Formula, Symmetry, System, Method, Remark, Isotropic ²⁹Si hyperfine parameter A_iso [MHz], ²⁹Si anisotropic HFCC A_aniso (A∥ = A_iso + 2A_aniso) [MHz]
diamond cubic Si, Fd-3m, "molybdenum in an interstitial position, charge +1, spin 1/2, about C3v symmetry, nucleus: Si with 4 Si at 2.35 to 2.36 Å, 4.5 Å from the atom with the most spin, mean of 6 alike", PBEsol on HSE06 geometries, sensitive to the k-mesh; the isotropic part lacks core polarization, 1.55, 0.36
beta-Si3N4, P63/m, "phosphorus replacing silicon, charge 0, spin 1/2, about C1 symmetry, nucleus: Si with 4 N at 1.73 to 1.79 Å, 2.59 Å from the atom with the most spin", DD-PBE0 on HSE06 geometries, this charge is never the stable one; the isotropic part lacks core polarization, 1.08, -8.42
4H-SiC, P63mc, "carbon vacancy complexed with aluminum replacing silicon, 4H polytype, charge 0, spin 1/2, on the hexagonal site of C and the quasi-cubic site of Si, about Cs symmetry, nucleus: Si with 3 C at 1.87 to 1.88 Å, with the most spin", DD-PBE0 on HSE06 geometries, the isotropic part lacks core polarization, -325, -47.5
α-quartz SiO2, -, "lithium in an interstitial position complexed with the silicon vacancy, charge -2, spin 1/2, about C1 symmetry, nucleus: Si with 4 O at 1.61 to 1.62 Å, 4.21 Å from the atom with the most spin", HSE06, "HSE06, which gave the structure, may spread the hole too far; the isotropic part lacks core polarization", -3.05, -0.49